DFT results

We ran r2SCAN on Au4CaSr3Sb4 (space group Fmm2) and found that its avg. distance from Ca to its 12 NNs is 3.494 angstrom.
We ran r2SCAN on CaY3Au4Li4 (space group Cm) and found that its avg. distance from Ca to its 12 NNs is 3.189 angstrom and its avg. distance from Y to its 12 NNs is 3.194 angstrom.